TiMo3 [Immm]
functional: LAK
atomic volume: 16 Å³/atom

Ba2Sr3Pt [C2/m]
functional: PET-OMAD-S (machine-learned potential)
frequency of the highest optical mode at Γ in the computed cell: 146.6 1/cm

AlB2PAs2 [Imm2], +1.2% uniaxial deformation along [010]
functional: PET-OMat-S (machine-learned potential)
remark: without LO-TO splitting
ω_max(Γ): 675 1/cm

ScCu5 [F-43m]
functional: DFT-PBEsol
electrical resistivity at 300 K: 27 μΩ·cm

magnesium orthogermanate [I-42m]
functional: B1WC
calculated energy band gap: 5.1 eV
expt.: Mg2GeO4 (spinel, Fd-3m): optical gap = 5.1 eV (film, spectroscopic ellipsometry)

Sc2AlF9 [P-3m1], biaxially strained by -0.8% in the (0001) plane
functional: hybrid DFT (HSE06)
calculated energy band gap: 9.0 eV

La2GaTe [R-3m]
functional: DFT-PBEsol
density of states within about 0.2 eV of the Fermi energy: 0.679 states/eV per atom
Fermi velocity averaged over the Fermi surface: 3.377 10⁵ m/s
G_Hill: 21.67 GPa
E_VRH: 57.47 GPa
stiffness matrix element C11: 81.52 GPa
stiffness matrix element C12: 30.83 GPa

Sc5InN6 [P2/m]
functional: hybrid DFT (HSE06)
average distance from Sc to its 6 nearest neighbors: 2.249 Å

SnPb3STeSe2 [Pmm2]
functional: PET-OMat-S (machine-learned potential)
atomic volume: 31 Å³/atom

Nb3Ta4Mo [P4/mmm]
functional: hybrid DFT (HSE06)
calculated energy band gap: 0.0 eV

SnGeSi4 [P3m1]
functional: DFT-PBEsol
remark: without LO-TO splitting
ω_max(Γ): 472 1/cm

SrZnPdGe2 [I-4m2]
functional: hybrid DFT (HSE06)
atomic volume: 20 Å³/atom

In2GaAlAs4 [Cm]
functional: PET-OMAD-S (machine-learned potential)
remark: without LO-TO splitting
ω_max(Γ): 337 1/cm

CaSbN [P21/m]
functional: mTASK
calculated energy band gap: 0.0 eV

Fr2AgAsCl6 [Fm-3m], biaxially strained by -1.2% in the (001) plane
functional: DFT (r2SCAN)
remark: without LO-TO splitting
ω_max(Γ): 264 1/cm

In4AuSbAs4 [Imm2]
functional: DFT (r2SCAN)
remark: doubtful
ΔE_mix vs. Imm2 In4AuSb5 and Imm2 In4AuAs5: -20.64 meV per atom

BaAg2GeSSe3 [P1], -1% uniaxial deformation along [100]
functional: DFT-PBEsol
atomic volume: 25 Å³/atom

ReFeB2 [Amm2], fixed MnFeB2 cell
functional: SCAN
total magnetic moment per atom: 0.5 Bohr magnetons per atom

NbVO5 [Ama2]
functional: DFT-PBEsol
atomic volume: 20 Å³/atom

YCuSe2 [C2/m], fixed ScCuSe2 cell
functional: hybrid DFT (HSE06)
calculated energy band gap: 1.5 eV

K2NaLiZn2O4 [Cm]
functional: r2SCAN+rVV10
atomic volume: 14 Å³/atom

disilicon dinitride oxide [Cmc21], sheared by +1.12% between the [001] and [100] axes
functional: DFT-PBEsol
ε_s: 6
expt.: unstrained Si2N2O (Cmc21): static permittivity = 4.8 (ceramic, at 10 GHz)

CaCdAg4 [F-43m]
functional: DFT (r2SCAN)
density of states within about 0.2 eV of the Fermi energy: 0.466 states/eV per atom
orientationally averaged unscreened plasma frequency: 5.894 eV
ρ_0λ averaged over transport directions: 11.75 10⁻¹⁶ Ω m²

MoAl2 [Cmcm]
functional: DFT-PBEsol
bulk modulus B_0: 156 GPa